According to r²SCAN+rVV10, the neutral point defect Cu(i) in Cu2O3 (Cmmm) (30-atom cell, Cu-rich) has a defect formation enthalpy ΔHf of 0.29 eV.

At the DFT-HSE06 level, the neutral point defect Ag(Na) (site 2 of 2) in Na2AgPbCl6 (R3) (30-atom cell, from the pure elements) (remark: doubtful: it includes the strain energy of another functional's geometry) shows a defect formation enthalpy ΔHf of 2.71 eV.

According to PET-OMat-S (machine-learned potential), the neutral point defect V(Se) (site 2 of 3) in Cd4HgS2Se3 (P1) (30-atom cell, from the pure elements) has a defect formation enthalpy ΔHf of 1.87 eV.

According to DFT-HSE06, the neutral point defect Bi(Sb) in IrBiSb (P-1) (36-atom cell, from the pure elements) has a defect formation enthalpy ΔHf of 0.69 eV.

According to DFT-PBEsol, the neutral point defect V(Al) (next to 3 Al, 12 Fe and 1 Nb) in NbFe8Al3 (P3m1) (36-atom cell, from the pure elements) has a defect formation enthalpy ΔHf of 3.34 eV.

According to DFT (LDA), the neutral point defect V(Ba) in BaAgGa3 (I4mm) (25-atom cell, from the pure elements) (remark: doubtful: it includes the strain energy of another functional's geometry) has a defect formation enthalpy ΔHf of 4.15 eV.

According to PET-OMat-S (machine-learned potential), the neutral point defect V(Ni) in RuPtNi2Si8 (P-1) (36-atom cell, from the pure elements) has a defect formation enthalpy ΔHf of 2.39 eV.

According to HSE06+D3(BJ), the neutral point defect V(Hf) (site 1 of 4) in Hf4SSe3Te4 (Pm) (24-atom cell, from the pure elements) (remark: doubtful: it includes the strain energy of another functional's geometry) has a defect formation enthalpy ΔHf of 5.25 eV.

At the PET-OMat-S (machine-learned potential) level, the neutral point defect Al(Rh) in Mg2RhAl3 (P6_3/mmc) (36-atom cell, from the pure elements) shows a defect formation enthalpy ΔHf of 2.61 eV.

At the r²SCAN-L level, the neutral point defect V(Sb) (site 1 of 2) in Ga7P2As3Sb2 (P1) (28-atom cell, from the pure elements) (remark: doubtful: it includes the strain energy of another functional's geometry) shows a defect formation enthalpy ΔHf of 2.66 eV.

At the optB88-vdW level, the neutral point defect As(Ga) (site 2 of 7) in Ga7P2As4Sb (Cm) (42-atom cell, from the pure elements) (remark: doubtful: it includes the strain energy of another functional's geometry) shows a defect formation enthalpy ΔHf of 2.07 eV.

According to vdW-DF2, the neutral point defect In(i) in La3RhPt2In3 (P31m) (27-atom cell, from the pure elements) (remark: doubtful: it includes the strain energy of another functional's geometry) has a defect formation enthalpy ΔHf of 5.02 eV.

At the rMS-RPBEl level, the neutral point defect Au(i) in La2Au6Al (P-3m1) (27-atom cell, from the pure elements) (remark: doubtful: it includes the strain energy of another functional's geometry) shows a defect formation enthalpy ΔHf of 0.53 eV.

According to DFT-PBEsol, the neutral point defect V(Sn) in Ca3PtGa3Sn2 (P31m) (27-atom cell, from the pure elements) has a defect formation enthalpy ΔHf of 1.01 eV.

According to DFT-r2SCAN, the neutral point defect V(Br) (site 2 of 4) in a sheet of Nb3Br8 (33-atom cell, Br-rich) has a defect formation enthalpy ΔHf of 3.59 eV.

At the DFT-HSE06 level, a neutral La-on-Ni antisite (site 1 of 3) in La2Ni4AgP3 (P-4m2) (30-atom cell, from the pure elements) (remark: doubtful: it includes the strain energy of another functional's geometry) shows a defect formation enthalpy ΔHf of 2.16 eV.

According to DFT-HSE06, the neutral point defect V(N) (site 3 of 3) in ZrNb5N6 (P-6m2) (48-atom cell, from the pure elements) (remark: doubtful: it includes the strain energy of another functional's geometry) has a defect formation enthalpy ΔHf of 3.29 eV.

At the vdW-DF-cx level, the neutral point defect N(i) in CaZn4Al2 (I4/mmm) (28-atom cell, from the pure elements) shows a defect formation enthalpy ΔHf of -1.08 eV.

At the r²SCAN+D3(BJ) level, the neutral point defect Ba(i) in BaMg6Zn4 (P-6m2) (33-atom cell, from the pure elements) (remark: doubtful: it includes the strain energy of another functional's geometry) shows a defect formation enthalpy ΔHf of 2.04 eV.

At the DFT-PBEsol level, the neutral point defect Ti(Nb) (next to 1 C and 5 N) in Ti3Nb2CN4 (I4mm) (50-atom cell, from the pure elements) shows a defect formation enthalpy ΔHf of -1.43 eV.

At the DFT-HSE06 level, the neutral point defect Nb(Ta) (site 1 of 3) in Ta5NbMo6 (Immm) (24-atom cell, from the pure elements) (remark: doubtful: it includes the strain energy of another functional's geometry) shows a defect formation enthalpy ΔHf of 0.13 eV.

At the DFT-PBEsol level, the neutral point defect V(N) (next to 1 Ge and 3 Si) in Sn2GeSi3N8 (R3m) (28-atom cell, from the pure elements) shows a defect formation enthalpy ΔHf of 3.12 eV.

At the MACE-MPA-0 (machine-learned potential) level, a neutral Pt vacancy (site 4 of 4) in Mg2Pt9Ga (P4/mmm) (24-atom cell, from the pure elements) shows a defect formation enthalpy ΔHf of 1.15 eV.

At the r²SCAN+SOC level, the neutral point defect Pt(Nb) in Nb6PtAl (Pm-3) (32-atom cell, from the pure elements) (remark: doubtful: it includes the strain energy of another functional's geometry) shows a defect formation enthalpy ΔHf of -0.93 eV.